We ran DFT-LDA on Mn substituting for In (site 2 of 2) in In2Te5 in P1 (1 in 8) and found that its net spin moment of the cell is 4 μB and its largest spin moment on one atom is 4.253 μB.

We ran r²SCAN+SOC on a neutral F vacancy (site 1 of 2) in CsAgF3 in Cmmm (30-atom cell) and found that its density of states within about 0.4 eV of the Fermi level is 0.278 states/eV per atom.

We ran MS-PBEl on the (100) surface of TaWMo4 in Cmmm (4.5 Å film) and found that its work function is 4.4 eV.

When the (100) surface of Co2Al in Cmmm (4.0 Å film) is calculated with GGA-PBEsol, the magnetic moment is 0.8 μB per atom.

When Ag on the Ir site (Ag_Ir) in A15 Nb3Ir (1/8 substitution) is calculated with AM05, the density of states within about 0.4 eV of the Fermi level is 0.831 states/eV per atom.

When K substituting for Ca in scheelite-type CaMoO4 in I41/a (1 in 4) is calculated with GGA-PBEsol, the substitution energy is 5.5 eV.

When the (100) surface of CaPt2GeSi in P4/nmm (10.6 Å film) is calculated with HSE (remark: doubtful: it includes the strain energy of another functional's geometry), the surface energy is 0.9 J/m².

When Pt5Ni3Cu8 in C2/m is calculated with r²SCAN, the density of states within about 0.4 eV of the Fermi level is 0.710 states/eV per atom.

When In3P2Sb(110) surface in Cmc2_1 (12.7-Å-thick slab) is calculated with HSE, the surface energy is 0.5 J/m².

We ran PET-OMat-S (machine-learned potential) on TaTiP2 in Pc and found that its bulk modulus is 166 GPa.

We ran r²SCAN on In on the Zn site (In_Zn) in MgZn2S3 in Cm (1/10 substitution) and found that its lattice constant a is 6.770 Å, its lattice constant b is 11.66 Å, its lattice constant c is 3.935 Å, its mean distance from the doped site to its 4 nearest neighbours is 2.632 Å and its change in volume per atom is 2.551 %.

When TaPtAl in F-43m is calculated with GGA-PBEsol, the volume is 18 Å³ per atom.

We ran vdW-DF2 on Hf on the Sc site (Hf_Sc) in scandium monoarsenide in P6_3/mmc (1/16 substitution) and found that its density of states within about 0.4 eV of the Fermi level is 0.257 states/eV per atom.

We ran GGA-PBEsol on SrCoSeO6(11-20) surface in P312 (7.3-Å-thick slab) and found that its electron affinity is 6.2 eV.

We ran HSE on In on the Zr site (In_Zr) in ZrNbNO3 in P2_1 (1/4 substitution) and found that its lattice constant a is 5.058 Å, its lattice constant b is 5.098 Å, its lattice constant c is 5.338 Å, its mean distance from the doped site to its 7 nearest neighbours is 2.230 Å and its change in volume per atom is 1.211 %.

When a neutral Ga self-interstitial (Ga_i) in La8Ga2Si in P-1 (33 atoms per supercell, pure elements as reference) is calculated with PET-OMat-S (machine-learned potential), the formation energy is -0.9 eV.

We ran HSEsol on Pb3SnS4(010) surface in P2_1/m (8.3-Å-thick slab) and found that its theoretical smallest direct gap is 2.006 eV.

When the (10-10) surface of LaCuGa in P-62m (12.2 Å film) is calculated with GGA-PBEsol, the density of states within about 0.2 eV of the Fermi level is 0.738 states/eV per atom.

When HfTa4Ir5(110) surface in P4/mmm (8.1-Å-thick slab) is calculated with r²SCAN+SOC, the work function is 4.5 eV.

We ran r²SCAN+SOC on Ge on the In site (Ge_In) in Pd3Cu3In2 in Pmmm (1/8 substitution) and found that its density of states within about 0.4 eV of the Fermi level is 0.330 states/eV per atom.

We ran rVV10 on a sheet of Bi2Sb4S4Te5 in Cm (1 layer) and found that its ionization energy is 5.4 eV.

We ran rMS-RPBEl on SrPtPoO6 in P312 (remark: doubtful: it includes the strain energy of another functional's geometry) and found that its formation energy is -1.1 eV per atom.

We ran DFT-LDA on CrB-type tantalum monoboride and found that its density of states within about 0.4 eV of the Fermi level is 0.215 states/eV per atom.

When Zn substituting for Ag in Fe2AgS3 in Cmce (1 in 4) is calculated with r²SCAN+rVV10, the density of states within about 0.4 eV of the Fermi level is 0.682 states/eV per atom.